RPBE//rev-vdW-DF2 gives MeCp-precovered Rh(111) (1.9 ligands/nm²) with adsorbed C2H5 (1.57 nm² cell) (remark: the same calculation in rev-vdW-DF2 missed its lab check on clean surfaces; the clean surface's cell may differ in width) a change in adsorption energy from the clean surface (positive if weaker) of 0.19 eV. r2SCAN+rVV10//rev-vdW-DF2 predicts that chd adsorbed on Ir(111) precovered with 2.5 Me-amd per nm² (1.61 nm² cell, Me-amd: N,N'-dimethylacetamidinate, chd: 1,3-cyclohexadiene) (remark: the same calculation in rev-vdW-DF2 missed its lab check on clean surfaces; the clean surface's cell may differ in width) has a change in adsorption energy from the clean surface (positive if weaker) of 0.87 eV. RPBE//rev-vdW-DF2 predicts that adsorbed HCOOH on chd-precovered (1.9 nm⁻²) Ru(0001) (1.59 nm² cell, chd: 1,3-cyclohexadiene) (remark: the same calculation in rev-vdW-DF2 missed its lab check on clean surfaces; the clean surface's cell may differ in width) has a change in adsorption energy from the clean surface (positive if weaker) of 0.26 eV. optB88-vdW//rev-vdW-DF2 gives SiH2Cl2 adsorbed on Si-terminated NbSi2(10-12) precovered with 7.8 CH3 per nm² (1.53 nm² cell) (remark: the same calculation in rev-vdW-DF2 missed its lab check on clean surfaces; the surface itself rearranges; it may split as it lands; an adsorbed state may be short-lived; may include a further rebuilding of the surface; it binds differently on the clean surface) a change in adsorption energy from the clean surface (positive if weaker) of 0.33 eV. optB88-vdW//rev-vdW-DF2 predicts that adsorbed MoI4 on Si-terminated Mo3Si(110) carrying 7.4 pre-adsorbed Cl per nm² (1.35 nm² cell) (remark: the same calculation in rev-vdW-DF2 missed its lab check on clean surfaces; the layer rearranges into a higher form than its reference, and a lower one may exist; it may split as it lands; it binds differently on the clean surface) has a change in adsorption energy from the clean surface (positive if weaker) of 2.71 eV. r2SCAN+rVV10//rev-vdW-DF2 predicts that NH3 on acac-precovered Mo(110) (2.3 acac/nm²) (1.75 nm² cell, acac: acetylacetonate) (remark: the same calculation in rev-vdW-DF2 missed its lab check on clean surfaces; the layer has a lower arrangement that the search missed; the clean surface's cell may differ in width) has a change in adsorption energy from the clean surface (positive if weaker) of 0.16 eV. r2SCAN+rVV10//rev-vdW-DF2 gives SiH3Cl adsorbed on Si-terminated TaSi2(10-12) with 11.8 × 10¹⁴ atoms/cm² of predeposited Si (1.53 nm² cell) (remark: the same calculation in rev-vdW-DF2 missed its lab check on clean surfaces; it may split as it lands; it binds differently on the clean surface) a change in adsorption energy from the clean surface (positive if weaker) of 0.61 eV. r2SCAN+rVV10//rev-vdW-DF2 gives SiH3N(CH3)2_ad on the Si termination of tetragonal MoSi2(112) already bearing Mo adatoms at an areal density of 19.4 nm⁻² (1.24 nm² cell) (remark: the same calculation in rev-vdW-DF2 missed its lab check on clean surfaces; the surface itself rearranges; the layer rearranges into a lower form than its reference; an adsorbed state may be short-lived; it may split as it lands; it binds differently on the clean surface) a change in adsorption energy from the clean surface (positive if weaker) of -2.68 eV. r2SCAN+rVV10//rev-vdW-DF2 predicts that Co(CO)3(NO) on Co/Si-terminated CoSi(100) with 12.8 preadsorbed H atoms/nm² (1.17 nm² cell) (remark: the same calculation in rev-vdW-DF2 missed its lab check on clean surfaces; the layer rearranges into a higher form than its reference, and a lower one may exist; an adsorbed state may be short-lived; it may split as it lands; a pose with a barely broken bond is lower; the slab's lower magnetic state isn't used) has a change in adsorption energy from the clean surface (positive if weaker) of 1.22 eV. r2SCAN+rVV10//rev-vdW-DF2 predicts that SiH3SiH2 adsorbed on the C6H6-precovered, Si-terminated C54-TiSi2(111) surface (1.7 C6H6/nm²) (1.82 nm² cell) (remark: the same calculation in rev-vdW-DF2 missed its lab check on clean surfaces; the clean surface's cell may differ in width) has a change in adsorption energy from the clean surface (positive if weaker) of -0.06 eV. RPBE//rev-vdW-DF2 gives Al(CH3CH(CH2)CH3)3 adsorbed on Al-terminated θ-CuAl2(001) precovered with 7.1 Cl per nm² (1.83 nm² cell) (remark: the same calculation in rev-vdW-DF2 missed its lab check on clean surfaces; the surface itself rearranges; it may split as it lands; an adsorbed state may be short-lived; it binds differently on the clean surface) a change in adsorption energy from the clean surface (positive if weaker) of 0.27 eV. r2SCAN+rVV10//rev-vdW-DF2 predicts that PtF6 adsorbed on silicon-terminated PtSi(011) (lattice axes b < a < c) with a precoverage of 17.7 Pt per nm² (1.58 nm² cell) (remark: the same calculation in rev-vdW-DF2 missed its lab check on clean surfaces; an adsorbed state may be short-lived; it may split as it lands) has a change in adsorption energy from the clean surface (positive if weaker) of 2.80 eV.